Computed values

## orthorhombic Ta2CuAl (space group Pmmm, #47), neutral point defect Ta_Cu, 32 atoms/cell
DFT-PBE results
density of states within about 0.4 eV of the Fermi level: 0.559 states/eV per atom

## cubic LiAlH4 (space group P-43m, #215)
DFT-PBEsol results
lattice constant a: 4.006 Å
density: 0.980 g/cm³
mean distance to the nearest neighbour: 1.665 Å
shortest distance between two atoms: 1.629 Å
lab value: LiAlH4 (phase not stated): density 0.917 g/cm³ (298 K, monoclinic)